{"formula": "orthorhombic TiVO4", "sg": "Cmmm", "case": "biaxially strained by +1.5% in the (100) plane, cell otherwise fixed", "xc": "DFT-PBE", "density of states within about 0.2 eV of the Fermi level [states/eV per atom]": 0.525, "spin polarisation near the Fermi level [%]": 99.90, "largest spin moment on one atom [μB]": 0.967, "mean in-plane stress, positive in tension [GPa]": 8.005}
{"formula": "tetragonal Sr2TiNbO6", "sg": "P4/mmm", "case": "-2.4% (110) biaxial strain", "xc": "DFT-PBEsol", "lattice constant a [Å]": 3.953, "lattice constant c [Å]": 7.726, "density [g/cm³]": 5.671, "mean distance to the nearest neighbour [Å]": 2.097, "shortest distance from Ti to its first shell of neighbours [Å]": 1.913, "longest distance from Ti to its first shell of neighbours [Å]": 1.977}